Simulation summary

Y(BH4)3 (Fm-3c), Si on B's site
functional: r2SCAN with HSE06 band edges
number of unpaired electrons per defect of charge +1: 0.00
number of unpaired electrons per defect of charge 0: 1
number of unpaired electrons per defect of charge -1: 0.00

GaAlTe3 (#9), substitutional Fe impurity at the Ga site (Fe_Ga)
functional: r2SCAN+rVV10 with HSE06 band edges
number of unpaired electrons per defect of charge 0: 5
number of unpaired electrons per defect of charge -1: 4

ZrO2 (P42/nmc), Ni on Zr's site
functional: r2SCAN with HSE06 band edges
remark: further charges may be stable
number of unpaired electrons per defect of charge +3: 1
number of unpaired electrons per defect of charge +2: 0.00
number of unpaired electrons per defect of charge -1: 3
number of unpaired electrons per defect of charge -2: 2
number of unpaired electrons per defect of charge -3: 1
number of unpaired electrons per defect of charge -4: 0.00

clinoenstatite-type MgGeO3, Ge vacancy (V_Ge)
functional: r2SCAN with HSE06 band edges
remark: further charges may be stable
number of unpaired electrons per defect of charge +2: 0.00
number of unpaired electrons per defect of charge +1: 1
number of unpaired electrons per defect of charge 0: 2
number of unpaired electrons per defect of charge -1: 1
number of unpaired electrons per defect of charge -3: 1
number of unpaired electrons per defect of charge -4: 0.00

AgGaSeS (#24), Se vacancy (V_Se)
functional: r2SCAN with HSE06 band edges
number of unpaired electrons per defect of charge +2: 0.00
number of unpaired electrons per defect of charge 0: 0.00
number of unpaired electrons per defect of charge -1: 1
number of unpaired electrons per defect of charge -2: 0.00

CsSbF6 (#148), F vacancy (V_F)
functional: r2SCAN with HSE06 band edges
number of unpaired electrons per defect of charge +1: 0.00
number of unpaired electrons per defect of charge 0: 1
number of unpaired electrons per defect of charge -1: 0.00

Sr2AlNbO6 (#225), H interstitial (H_i)
functional: r2SCAN with HSE06 band edges
number of unpaired electrons per defect of charge +1: 0.00
number of unpaired electrons per defect of charge 0: 1
number of unpaired electrons per defect of charge -1: 0.00

orthorhombic ZnSiN2, Zn-on-Si antisite defect (Zn_Si)
functional: r2SCAN with HSE06 band edges
remark: further charges may be stable
number of unpaired electrons per defect of charge +3: 1
number of unpaired electrons per defect of charge +2: 0.00
number of unpaired electrons per defect of charge 0: 2
number of unpaired electrons per defect of charge -1: 1
number of unpaired electrons per defect of charge -2: 0.00